Calculated properties

Task: estimate the r²SCAN result for SnIr2O6 in Pmma.
Answer: ρ_calc 9.96 g cm⁻³, formation energy with respect to competing phases 30 meV atom⁻¹, E_coh 5.06 eV/atom and electronic density of states at the Fermi level N(EF) 0.32 per eV per atom

Task: estimate the r²SCAN result for the (110) surface of Ta3Si in P42/n.
Answer: Ead of H using r²SCAN -1.02 eV, Ead of S using r²SCAN -2.66 eV and E_ads(H) − E_ads(S) (r2SCAN) 1.63 eV

Task: estimate the r²SCAN result for Zr4NbHgCdTlB8 in P31m.
Answer: enthalpy of formation -0.76 eV/atom

Task: estimate the r²SCAN result for La2AgPO2 in P3m1.
Answer: incompressibility 93 GPa

Q: What does r2SCAN+rVV10 give for RbTl3Cl2F2 in R-3m?
A: The theoretical direct gap Eg^dir is 2.76 eV.

Q: What does r²SCAN give for Ca2HfSiO6 in P21/c?
A: The enthalpy of formation is -3.38 eV/atom.

Task: estimate the r²SCAN result for the (21-30) surface of Lu2RuAl3 in P63/mmc.
Answer: specific surface energy 1.61 J m⁻²

Task: estimate the HSE result for Sr4As2S in I-42d.
Answer: theoretical band gap 2.16 eV

Task: estimate the r2SCANh result for ZnB6N6 in P-62m.
Answer: magnetization M 0.00 μ_B/atom

Q: What does r²SCAN give for MgMn2P2 in P-3m1?
A: The maximum local moment m_max is 3.74 μB, the volume magnetization μ0M is 0.00 T and the lowest energy among non-FM spin configurations, referenced to FM is -451 meV per magnetic atom.

Task: estimate the r²SCAN result for PtSi2 in Pa-3.
Answer: magnetization M 0.00 μ_B/atom

Q: What does r²SCAN give for Zr2Ta4InC4Bi in P3m1?
A: The magnetization M is 0.00 μ_B/atom.